First-principles data

Formula, Symmetry, System, Functional, Remark, Result
Ta₃Mo, Immm, -, r²SCAN+SOC, doubtful: it includes the strain energy of another functional's geometry, ΔHf -0.12 eV/atom
Sc4TeSe3, Pmmm, -, r²SCAN, -, electronic DOS in a window of about ±0.4 eV centered on the Fermi energy 0.645 states/eV per atom
MoIr₂, I4₁/amd, "(001) face, thickness t = 5.8 Å", r²SCAN, -, calculated E_gap 0.00 eV
Fe₉Ge, C2/m, -, PBEsol+DMFT, -, maximum long-time d-shell magnetic moment in the paramagnetic phase 2.242 μ_B; largest instantaneous d-electron local moment 2.562 μ_B
Zn7Al, C2/m, "neutral H interstitial, 32-atom cell, Al-rich", MS-PBEl, doubtful: it includes the strain energy of another functional's geometry, E_form 1.08 eV
ordered BaSe₀.₅Te₀.₅, R-3m, "(11-20) face, thickness t = 19.0 Å", r²SCAN, -, calculated direct band gap 1.862 eV
Sc2Co3RhSn2, Fmmm, -, r²SCAN, -, cell volume per atom 15.5 Å^3/atom
Li2AgAsSe2S2, Fmm2, -, GGA-PBEsol, -, ΔHf -0.52 eV/atom
B₅PAs₂Sb₂, Imm2, "point defect Vac_Sb⁰ (site 1 of 2), 50-atom supercell, elemental reference states", MACE-MPA-0 (machine-learned potential), -, E_form 2.76 eV
Mn₂FeMoO₆, R3, "point defect P_O (site 1 of 2), 1/24 substitution", GGA-PBEsol, doubtful, lattice parameter a 4.969 angstrom; c-axis lattice parameter 14.33 angstrom; average distance from the dopant site to its 4 nearest neighbors 2.185 angstrom; change in cell volume per atom 2.560 %
Mg₂Mo₄NiRh₅, I4/mmm, -, r²SCAN, -, ΔHf -0.22 eV/atom
Cu8P, I4/mmm, "(100) surface, 3.8 Å film", GGA-PBEsol, -, electronic DOS in a window of about ±0.2 eV centered on the Fermi energy 0.432 states/eV per atom